DFT results

## monoclinic HfO2 [P21/c], Si on Hf's site next to W on Hf's site, net spin 1 μB at charge +1 and 2 μB at charge 0, in a metastable form at charge +1
HISS results
remark: such values missed their lab check
relaxation energy (charge +1, from the geometry of charge 0): 0.98 eV
Huang Rhys factor (charge +1, from the geometry of charge 0): 18
effective phonon energy (charge +1, along the +1/0 configuration coordinate): 48 meV
relaxation energy (charge 0, from the geometry of charge +1): 1.01 eV
Huang Rhys factor (charge 0, from the geometry of charge +1): 19
effective phonon energy (charge 0, along the +1/0 configuration coordinate): 47 meV

## (101) surface of α-cristobalite SiO2 with 4.9 Q³ silanols/nm², band of the umbrella of CH3 bonded to N (4 modes per cell) at the reacting site after the step O-SiMe3* + SiH(NMe2)3 → O-SiH(NMe2)2* + SiMe3(NMe2) (earlier: SiMe3(NMe2) binds at O-H and loses NMe2 as HNMe2), simulation cell of 1.6 nm²
r2SCAN+rVV10 results
remark: such values missed their lab check in r2SCAN+rVV10; the product may have lower forms
harmonic wavenumber of the band's lowest mode: 1430 cm-1
harmonic wavenumber of the band's highest mode: 1463 cm-1

## hydroxylated α-Al2O3(0001) (15.3 bridging OH/nm²), C atom (in a molecule with no bond to the surface; bonded to 2 H, N and C; one of 2 alike) of intact adsorbed SiMe3(NEt2), coverage 0.73 × 10¹⁴ cm⁻²
r2SCAN on r2SCAN+rVV10 geometries results
Bader charge of C (ground state): 0.36 e
Bader charge of C (with the core hole, counting its charge): -0.73 e
adsorbate's gain of Bader electrons with the core hole (which overstates the charge transfer): 0.06
range of the initial-state C 1s shifts over the like atoms (highest less lowest): 0.32 eV

## SiO2 on (001)-oriented Si, Si dangling bond (backed by three Si, a centre of the Pb family) near the interface, 0.9 Å into the Si from interface 1, total charge 0, reaction: Si-Cl + H2O → Si-OH + HCl
HISS results
remark: one path at one site in one model; the products have a lower arrangement; not checked against measurements
reaction energy (final less initial state): 1.61 eV

## rhombohedral LaAlO3 [R-3c], Si migration by the interstitial mechanism, path: the lowest for long-range travel, charge 0
GGA-PBEsol results
remark: rough, as the host's stress is far from linear; depends on the cell's size; a rival form or path lies close; not checked against measurements
lowest principal value of the saddle's elastic dipole less the ground state's orientation average (positive if it expands the crystal): 0.8 eV
middle principal value of the saddle's elastic dipole less the ground state's orientation average (positive if it expands the crystal): 10.5 eV
highest principal value of the saddle's elastic dipole less the ground state's orientation average (positive if it expands the crystal): 39.2 eV

## bare monoclinic ZrO2(-111), reaction Zr(CF3COO)2* + CF3COOH(g) → Zr(CF3COO)3* + H* (on O) at a top Zr atom (originally bonded to 6 O), 1.33 nm² cell
RPBE//r2SCAN+rVV10 results
remark: not checked against measurements; a state may be metastable
reaction energy of the ligand's uptake: -0.48 eV

## Y monomer on Ir(100)
transition-state theory on PBEsol with r2SCAN+rVV10's prefactor results
remark: the same calculation in r2SCAN+rVV10 missed its lab check on barriers
rate per path of hopping in the easiest direction (25 °C): 2.0 s⁻¹
rate per path of hopping in the easiest direction (100 °C): 540 s⁻¹
rate per path of hopping in the easiest direction (250 °C): 310000 s⁻¹
rate per path of hopping in the easiest direction (400 °C): 1.1e+07 s⁻¹

## bare (110) face of InAs, W atom (in F5W; bonded to 5 F, and to As of the surface) of the adsorbed product of the step WF6 → WF5* + F*, coverage 0.64 × 10¹⁴ cm⁻²
r2SCAN+rVV10 results
remark: the product may have lower forms
shortest bond length W-F: 1.83 Å
longest bond length W-F: 1.91 Å
bond length W-As (to the surface): 2.49 Å
height above the adsorbate-free surface's top heavy atom: 1.6 Å

## Zn/ZrN(100) (single adatom, bare surface)
RPBE results
remark: the same calculation in r2SCAN+rVV10 missed its lab check on metal adatoms; the program warned about an electronic state
adsorption energy from the free atom (negative if bound): -0.141 eV

## amorphous In-Zn oxide (In:Zn = 1:3), In atom (bonded to 5 O; 3.85 Å from the defect) at an O vacancy (charge 0; the missing O was bonded to 3 In and 1 Zn; nearest metals In at 1.8 Å, In at 2.0 Å, Zn at 2.5 Å, In at 2.7 Å and In at 3.5 Å)
r²SCAN results
remark: such values missed their lab check, which had only other elements; a learned potential made the glass; it may ionize in a larger cell
quadrupole coupling C_Q of ¹¹⁵In: 248 MHz
field-gradient asymmetry η: 0.67

## O vacancy near the interface of ZrO2/SiO2 on Si(001), 1.7 Å into the amorphous SiO2 from interface 3, the second interface of SiO2 with ZrO2, at a site bonded to 2 Si, Fermi level at the VBM of Si, against O2 molecules
HISS results
remark: one site in one model; includes a wider rearrangement of the stack; not converged with the cell's size; not checked against measurements
formation energy (charge +2): 5.56 eV

## gaseous TaCl2F3
ωB97X-D3(BJ) results
dipole moment: 0.52 D

## interfacial Zr in the Mo(110)/Ti-TiN(111) coincidence interface (Ti-terminated TiN), interfacial solute density of one atom per 0.98 nm², 14:13 surface cells in coincidence at 0.8°, TiN side strained by 0.2% and -2.7%
r²SCAN results
remark: not checked against measurements; an idealized interface, with no sites tried inside the TiN
segregation energy from a substitutional site in bulk Mo (negative if bound) (most stable site): 0.12 eV

## MgSe2Zn [P-4m2, #115], potassium at the zinc position, ordered alloy
r2SCAN+rVV10 results
distance from the K atom to its nearest neighbour, Se (charge 0): 2.93 Å
displacement of the K atom from the lattice site (charge 0): 0.42 Å

## α-quartz germanium(IV) oxide, O vacancy (VO), N↑ − N↓ equivalent to 0 μB at q = +2 and 1 μB at q = +1
HISS results
remark: one charge is never the lowest (negative U); an unsure charge correction
mass-weighted displacement ΔQ between the charge states (+2/+1): 12.52 amu^½ Å
largest displacement of an atom between the charge states (+2/+1): 1.26 Å

## gas-phase dissociation MgCl(NEtMe) → Mg(NEtMe) + Cl
PBE0-D3(BJ)//ωB97X-D3(BJ) results
remark: not checked against measurements
bond dissociation energy at 0 K: 4.75 eV

## cubic boron nitride [#216], Ca on the B site (CaB), best-case growth conditions for incorporation, μ_Ca = -1.61 eV and μ_B = -1.6 eV with the elemental standard states as zero
r2SCAN with HSE06 band edges results
remark: not converged with the cell's size; not checked against measurements
formation energy with Fermi level at valence band top (charge -1): 13.10 eV
formation energy with Fermi level in mid gap: 10.21 eV

## amorphous mixed oxide of indium, gallium and zinc in the atomic proportions 1:1:2, O atom (bonded to 2 Ga and 1 Zn; 2.79 Å from the defect) at an O vacancy (charge +2; the missing O was bonded to 2 In and 1 Ga; nearest metals In at 2.3 Å, In at 2.3 Å, Ga at 3.2 Å, Ga at 3.3 Å and Ga at 3.3 Å)
HSE06 on r2SCAN geometries results
remark: such values missed their lab check; a learned potential made the glass; includes a lasting rearrangement of the glass
quadrupole coupling C_Q of ¹⁷O: 5.66 MHz

## the gas-phase protolysis WOF4 + CH3CH(CH3)OH → WO(CH3CH(CH3)O)F3 + HF
r2SCAN-D4//ωB97X-D3(BJ) results
remark: the same calculation in ωB97M-V missed its lab check on activation energies; the saddle lies below the separated products
activation enthalpy at 298 K (from separated reactants, singlet path): -16.5 kJ/mol

## ClF3 on clean GaN(10-10), coverage 1.01 per nm², reacted: split into Cl (on N) and 3 × F (on Ga), 3 Cl-F bonds opened
r2SCAN+rVV10 results
nonlocal dispersion term of the adsorption energy: -0.25 eV

## intermediate in the aqueous cleavage of the Si-O bond of Si(CH2CH2CF3)(CH3)2-OSiH3 (a cluster model of a silylated oxide or low-k film) by OH⁻, 3 further explicit waters, etchant at 1 mol/L, associative path; at this point: adduct
ωB97M-V/SMD//B3LYP-D4 results
Si-O Wiberg bond order (bond to the leaving group): 0.48
intrinsic atomic orbital charge on the central Si: 1.52 e
intrinsic atomic orbital charge on the leaving O: -1.05 e

## InGaZnO4 (amorphous, quench rate = 3 K/ps), Zn atom (bonded to 4 O; 3.76 Å from the defect) at an O vacancy holding one H (charge -1; as H on metal; the missing O was bonded to 3 Ga; nearest metals Ga at 1.7 Å, Ga at 2.0 Å, Ga at 2.2 Å, Ga at 3.0 Å and Zn at 3.3 Å)
r²SCAN results
remark: not checked against measurements; a learned potential made the glass; metals trap two of the electrons, and in HSE06 such forms are almost never as stable as charge +1; without the cell's charged background, about 0.2 eV higher per unit of positive charge; with the core hole its sign may differ
initial-state Zn 1s binding-energy shift (relative to its element's mean in the defect-free film): -0.18 eV
initial-state Zn 1s binding-energy shift (relative to the same atom without the defect): 0.00 eV

## parallel-plate capacitor of wurtzite-type Al0.67Sc0.33N(0001) with both Pt(111) plates grounded, 8 cation planes thick, ordered alloy with zigzag chains of the rarer cation, fcc Pt strained to fit the film, abrupt single-domain model, with Ru in place of the metal of the electrode's first plane at its top interface
RPBE on r2SCAN+rVV10 geometries results
remark: not checked against measurements; an electrode reconstructed
difference between the polarities in the two interfaces' mean electron barrier (polarized up minus down): -0.10 eV
energy difference between the polarities (polarized up minus down): 1.36 J/m²

## MoN [Pnma], He migration by the interstitial mechanism, at the highest saddle for diffusion in three dimensions, He next to 2 N and 2 Mo
r²SCAN results
Bader charge of He: -0.08 e
Bader volume of He: 3.1 Å³